According to r2SCAN meta-GGA, Ir$_2$PdAl$_8$ (Immm) has a shortest Ir–Al distance of 2.59 Å and a shortest Pd–Al distance of 2.67 Å. At the r2SCAN meta-GGA level, Ag$_2$Ga$_5$Al$_5$ (C2/m) shows a shortest Ag–Ga distance of 2.59 Å, a shortest Ag–Al distance of 2.63 Å and a shortest Ga–Al distance of 2.68 Å.